DFT results

We ran HSE06 on r2SCAN geometries on a Zn atom (bonded to 4 O; 3.64 Å from the defect) (the lower in coupling of 2 such) at interstitial H (charge -1; as a hydroxyl; nearest metals Ga at 2.4 Å, Ga at 2.6 Å, Ga at 2.6 Å, Zn at 2.7 Å and Zn at 2.8 Å) in amorphous In-Ga-Zn oxide (In:Ga:Zn = 1:1:4) (remark: such values missed their lab check; a learned potential made the glass; it may ionize in a larger cell; metals trap two of the electrons, and in HSE06 such forms are almost never as stable as charge +1; includes a lasting rearrangement of the glass) and found that its ⁶⁷Zn NQCC (C_Q) is 27.3 MHz. We ran TASK on an N vacancy near the interface of Al<sub>0.5</sub>Ga<sub>0.5</sub>N strained in-plane to the GaN(0001) lattice (1.6 Å into the GaN from interface 1 (Ga-face (0001) GaN against Al<sub>0.5</sub>Ga<sub>0.5</sub>N), site bonded to 4 Ga) (remark: one site in one model; shallow levels aren't counted) and found that its most stable defect charge state with the Fermi energy at the valence-band maximum of GaN is 1 e and its thermodynamically stable charge state at E<sub>F</sub> = E<sub>CBM</sub> in GaN is -1 e. We ran r2SCAN+rVV10 on a T-phase (P4mm) PbZr<sub>0.5</sub>Ti<sub>0.5</sub>O<sub>3</sub> (001) layer between two grounded Pd (001) contacts (17 cation planes thick, ending in (Zr,Ti)O2, ordered alloy, fcc Pd strained to fit the film, abrupt single-domain model, planes counted from the interface that the polarization points away from) (remark: not checked against measurements) and found that its layer-projected DOS at the Fermi energy, cation layer 13 is 0.00025 per eV per cation, its layer-projected DOS at the Fermi energy, cation layer 14 is 0.00082 per eV per cation, its layer-projected DOS at the Fermi energy, cation layer 15 is 0.010 per eV per cation, its layer-projected DOS at the Fermi energy, cation layer 16 is 0.022 per eV per cation and its layer-projected DOS at the Fermi energy, cation layer 17 is 0.11 per eV per cation. When the near-interfacial Al_Si defect with H incorporated in SiO<sub>2</sub>-on-Si(001) (d<sub>int</sub> = 3.6 Å (in Si, from interface #1)) is calculated with HISS (remark: one site in one model; one charge is only metastable; the passivant doesn't stay bonded at the defect; the same calculation in HSE06 missed its lab check), the thermodynamic transition level ε(0/-2) relative to the Si valence band maximum is 1.84 eV. We ran RPBE on Ti diffusion along the coincidence interface of Mo(110) with Si-terminated 3C-SiC(111) (6:5 coincidence cell, rotation angle 19.5°, SiC strained by 2.3% and 0.2%) (remark: the same calculation in r2SCAN missed its lab check; an idealized interface) and found that its energy difference between substitutional Ti and the most stable state of Ti there is 0.00 eV and its ΔE of the Ti interstitial or interstitialcy vs. the most stable Ti configuration there is 1.69 eV. We ran PBEsol (partly with r2SCAN force constants) + T-matrix and Boltzmann transport on platinum incorporated on the aluminum sublattice in AlN (q = +1, S = 2/2, n<sub>def</sub> = 1×10²⁰ cm⁻³, without phonon–carrier scattering, orientational average) (remark: the same calculation in r2SCAN missed its lab check on dopants that give free carriers; the defect's scattering is probably a little low; leaves out scattering by the defect's spin or reorientation) and found that its κ<sub>lat</sub> at 300 K with the defect modeled as a pure force-constant perturbation is 144 W/(m·K). When a 5-atom Pt cluster on bare RuAl(110) (unreacted with the surface) is calculated with RPBE (remark: the same calculation in r2SCAN+rVV10 missed its lab check; a larger cell may hold a lower, longer shape), the heaped or upright minus flat-lying energy difference is 1.17 eV. When a recoiling F atom in AlF3 (α-AlF3 structure, bonded to 2 Al, 176-atom cell at 0 K, kicked about 3° off [11-20], 39° from pointing at a bonded neighbour, on a line that passes 0.2 Å from the F atom 4.8 Å ahead, one trajectory after a recoil of 22.6 eV) is calculated with r2SCAN molecular dynamics, the PKA kinetic energy at t = 30.58 fs is 2.62 eV, the PKA kinetic energy at t = 45.57 fs is 0.98 eV, the PKA kinetic energy at t = 69.64 fs is 0.00 eV, the PKA kinetic energy at t = 101.99 fs is 0.11 eV, the PKA kinetic energy at t = 153.45 fs is 0.02 eV and the PKA kinetic energy at t = 226.74 fs is 0.06 eV. We ran r2SCAN+rVV10 on the reaction SiH2Cl* → SiHCl* + H* (decomposition of an adsorbed fragment; the group's H moves to a surface Si atom that is three or more bonds from its site, and its Si atom bonds to a surface Ge atom that is two bonds from its site) at the two atoms of one dimer (Si-SiH2Cl and Si-Cl) on otherwise clean Si(001)-2×1, with one Ge atom in the nearest like top site that isn't bonded to the site (2.36 nm² cell) (remark: this method missed its lab check on barriers; a bare dimer is flat rather than buckled in some state; a spin crossing wasn't calculated; a structure isn't fully relaxed; the reference surface relaxed to a lower form) and found that its reaction barrier is 0.99 eV. We ran DFT (r2SCAN) on solute In atoms in tetragonal Ti<sub>2</sub>N (P4<sub>2</sub>/mnm, tetragonal) (element-rich limits at μ<sub>i</sub> = μ<sub>i</sub>(pure element) or where a vacancy formation energy reaches zero, other compounds neglected) (remark: this method missed its lab check; this route is in doubt) and found that its activation energy for Ti-vacancy-mediated diffusion at equilibrium under Ti-rich conditions, referenced to the most stable site is 5.19 eV and its equilibrium activation energy for diffusion by the Ti vacancy mechanism, relative to its most stable site (N-rich limit) is 2.99 eV. When the ligand transfer F* + AlCl2(CH3) → Cl* + AlFCl(CH3), which hands Cl to a top Hf atom (originally bonded to 5 F and 3 O) on fluorinated (-111)-oriented slab of monoclinic HfO<sub>2</sub> with 18.3 × 10¹⁴ fluorine atoms per cm² (1.31 nm^2 surface supercell) is calculated with RPBE//r2SCAN+rVV10 (remark: not checked against measurements; other bonds change too; the starting site has a lower form; the surface is metastable, as it has a lower form), the ΔE<sub>rxn</sub> (separated reactants → separated products) is 0.78 eV, the reaction energy before product desorption, relative to the separated reactants is 1.97 eV and the desorption energy of the product molecule is -1.19 eV. We ran HISS on chromium incorporated on the tin sublattice in rutile SnO<sub>2</sub> (net spin moment: 2 μB for charge 0, 3 μB for charge -1) (remark: such values missed their lab check) and found that its emission bandwidth at 0 K for electron capture by a center of charge 0 is 0.62 eV and its 0 K emission peak width (FWHM) for capture of a VBM hole by the -1 charge state is 0.59 eV.